First-principles data

At the PET-MAD-S 1.6+D3(BJ) (machine-learned potential) level, Ga$_{7}$P$_{3}$AsSb$_{3}$ in No. 160 shows an energy of formation of -0.31 eV per atom.

At the HSE level, intermetallic TiZrCu$_{2}$ in No. 99 shows an energy of formation of -0.10 eV per atom.

At the LDA level, Ga$_{2}$SbTe$_{4}$ in No. 87 shows an energy of formation of -0.12 eV per atom.

According to HSE, CdAg$_{2}$GeSeS$_{3}$ in No. 8 (remark: doubtful: it includes the strain energy of another functional's geometry) has an energy of formation of -0.42 eV per atom.

According to GAM, LaTiNi2 in Amm2 has an energy of formation of 0.02 eV per atom.

According to r²SCAN, intermetallic BaCa$_{3}$Ag$_{4}$Sn$_{4}$ in No. 5 has an energy of formation of -0.55 eV per atom.

According to r²SCAN, PbGe12Si3 in P3m1 has an energy of formation of 0.08 eV per atom.

According to LAK, LaFBrI in No. 160 (remark: doubtful: it includes the strain energy of another functional's geometry) has an energy of formation of -3.06 eV per atom.

According to HSE, LaZn2Ga3 in P6/mmm has an energy of formation of -0.37 eV per atom.

According to HSE, PbAl2SnO6 in Amm2 (remark: doubtful: it includes the strain energy of another functional's geometry) has an energy of formation of -2.10 eV per atom.

At the HSE level, Sc$_{4}$ZnP$_{4}$S in No. 160 shows an energy of formation of -1.11 eV per atom.

According to PBEsol+SOC, B$_{5}$N$_{3}$Sb$_{2}$ in No. 44 has an energy of formation of -0.05 eV per atom.

According to PET-OMAD-S (machine-learned potential), titanium tantalum aluminum carbide (TiTaAlC) in No. 164 has an energy of formation of -0.68 eV per atom.

According to r²SCAN, niobium iridium silicide (NbIr$_{3}$Si$_{4}$) in No. 146 has an energy of formation of -0.49 eV per atom.

According to PET-OMat-S (machine-learned potential), beryllium cadmium telluride (Be$_{4}$CdTe$_{5}$) in No. 119 has an energy of formation of -0.36 eV per atom.

At the LAK level, Ir$_{2}$CaSiGe in No. 107 shows an energy of formation of -0.86 eV per atom.